Computed values

tavorite LiFeSO4F (space group P-1), Nb substituting for S, 1 in 4 by HISS -> calculated gap between the highest occupied and lowest unoccupied levels 1.224 eV, total magnetic moment per cell 1 μ_B, largest on-site spin moment 4.216 μ_B
pinchite (Hg5O4Cl2), V_Hg⁰ center (site 1 of 3), 44-atom cell by PBE0-1/3 -> calculated gap between the highest occupied and lowest unoccupied levels 1.727 eV, total magnetic moment per cell 2 μ_B, largest on-site spin moment 0.787 μ_B
Ag2HgSnS3Se (space group Cm), P_S center (site 1 of 2), 1 in 12 by DFT (r2SCAN) -> calculated gap between the highest occupied and lowest unoccupied levels 0.067 eV
In3Al3N5P (space group Cm), Si substituting for Al (site 2 of 3), 1 in 9 by DFT-PBEsol -> calculated gap between the highest occupied and lowest unoccupied levels 0.000 eV
ordered W0.5Mo0.5S0.75Te1.25 (space group P3m1), Nb_W center (next to 6 Te), 25% Nb by r2SCAN+rVV10 (remark: doubtful: the moment doesn't fit the electron count, so bands are partly filled on this k-mesh) -> calculated gap between the highest occupied and lowest unoccupied levels 0.000 eV
stannite CZGSe, Na_Ge center, 1 in 4 by hybrid DFT (HSE06) (remark: doubtful: a missing or small moment may come from starting with too little spin, or none) -> calculated gap between the highest occupied and lowest unoccupied levels 0.000 eV
In3NP2 (space group I-4m2), S substituting for P, 1 in 10 by hybrid DFT (HSE06) -> calculated gap between the highest occupied and lowest unoccupied levels 0.000 eV
ordered InTe0.25Se0.5S0.25 (space group Pm), Pb_In center (site 4 of 8), 1 in 16 by DFT (LDA) (remark: doubtful: the moment doesn't fit the electron count, so bands are partly filled on this k-mesh) -> calculated gap between the highest occupied and lowest unoccupied levels 0.000 eV
ordered Sc0.5In0.5N (space group R3m), S_N center (site 2 of 8), 1 in 24 by hybrid DFT (HSE06) -> calculated gap between the highest occupied and lowest unoccupied levels 0.000 eV
SnGe3Te4 (space group R3m), Sb substituting for Sn, 1 in 4 by rev-vdW-DF2 -> calculated gap between the highest occupied and lowest unoccupied levels 0.000 eV
2H-CuAlO2 (space group P63/mmc), Pb substituting for Al, 12.5% Pb by hybrid DFT (HSE06) -> calculated gap between the highest occupied and lowest unoccupied levels 0.000 eV
Y2HfO5 (space group C2/c), V_Y⁰ center, 32-atom cell by LC-ωPBE -> calculated gap between the highest occupied and lowest unoccupied levels 7.486 eV, total magnetic moment per cell 3 μ_B, largest on-site spin moment 0.869 μ_B
Zn2VO4 (space group Imma), Ga substituting for Zn (6-fold site), 1 in 8 by r2SCAN50 -> calculated gap between the highest occupied and lowest unoccupied levels 0.000 eV, total magnetic moment per cell 5 μ_B, largest on-site spin moment 1.090 μ_B
ZrS2Br2, Sb_S center (site 1 of 2) in a sheet, 25% Sb by r2SCAN+rVV10 -> calculated gap between the highest occupied and lowest unoccupied levels 0.442 eV
Sr2AlNbO6 (space group Fm-3m), Se substituting for Nb, 1 in 4 by hybrid DFT (HSE06) -> calculated gap between the highest occupied and lowest unoccupied levels 1.041 eV, total magnetic moment per cell 1 μ_B, largest on-site spin moment 0.182 μ_B
zinc aluminate spinel, Ag_Al center, 6.25% Ag by DSH -> calculated gap between the highest occupied and lowest unoccupied levels 4.625 eV, total magnetic moment per cell 2 μ_B, largest on-site spin moment 0.877 μ_B
In2GaSb3 (space group P3m1), Hg_Ga center (site 1 of 2), 1 in 8 by MS1 -> calculated gap between the highest occupied and lowest unoccupied levels 0.000 eV
LN-type zinc metatitanate, In_Ti center, 1 in 14 by hybrid DFT (HSE06) -> calculated gap between the highest occupied and lowest unoccupied levels 0.000 eV
ordered Cd0.25Zn0.75Se0.5Te0.5 (space group Amm2), Sb_Te center (next to 2 Cd and 2 Zn), 1 in 8 by DFT (r2SCAN) -> calculated gap between the highest occupied and lowest unoccupied levels 0.132 eV
Ge2Sb2SeTe4 (space group Cm), Pb_Sb center (next to 2 Se and 4 Te), 1 in 8 by DFT-PBEsol -> calculated gap between the highest occupied and lowest unoccupied levels 0.000 eV
tellurium (Te) (space group P3121), Cu_Te center, 1 in 27 by DFT (r2SCAN) -> calculated gap between the highest occupied and lowest unoccupied levels 0.000 eV
ordered In0.5Al0.5As0.25Sb0.75 (space group Cm), P_As center (next to 3 Al and 1 In), 1 in 6 by r2SCAN+D3(BJ)-ATM -> calculated gap between the highest occupied and lowest unoccupied levels 0.000 eV
Hg6SSe2Te3 (space group P1), P_Te center (site 1 of 3), 1 in 9 by hybrid DFT (HSE06) -> calculated gap between the highest occupied and lowest unoccupied levels 0.000 eV
Cu2TlAlSe4 (space group I-42m), Ni_Cu center, 1 in 8 by DFT (LDA) (remark: doubtful: the moment doesn't fit the electron count, so bands are partly filled on this k-mesh) -> calculated gap between the highest occupied and lowest unoccupied levels 0.000 eV
Al6Ge5 (space group R-3c), Mg_Ge center (4-fold site), 1 in 20 by DFT-PBEsol -> calculated gap between the highest occupied and lowest unoccupied levels 0.000 eV
ordered Cd0.25Hg0.75Te (space group Pmn21) by vdW-DF3-opt2 -> calculated gap between the highest occupied and lowest unoccupied levels 0.000 eV
antimony sulfide (Sb2S3), S_Sb⁰ center (site 2 of 2) in a sheet, 30-atom cell by hybrid DFT (HSE06) (remark: doubtful: a missing or small moment may come from starting with too little spin, or none) -> calculated gap between the highest occupied and lowest unoccupied levels 0.000 eV
HfPt2S2Se4 (space group P3m1), V_Se⁰ center (site 3 of 4), 36-atom cell by revM06 (remark: doubtful: the run may have ended in a false, metastable or unconverged electronic or spin state) -> calculated gap between the highest occupied and lowest unoccupied levels 0.000 eV
Ba3NiO4 (space group R-3c), La_Ba center, 1 in 12 by DFT-PBEsol -> calculated gap between the highest occupied and lowest unoccupied levels 0.000 eV
In6AlSb7 (space group I-4m2), neutral Sb vacancy (site 1 of 4), 28-atom cell by DFT (r2SCAN) -> calculated gap between the highest occupied and lowest unoccupied levels 0.000 eV
InAl2P2As (space group P63mc), Si_As center, 1 in 8 by hybrid DFT (HSE06) -> calculated gap between the highest occupied and lowest unoccupied levels 0.000 eV
Mn2CoAl (space group F-43m), Ru_Co center, 1 in 8 by DFT-PBEsol (remark: doubtful) -> calculated gap between the highest occupied and lowest unoccupied levels 0.000 eV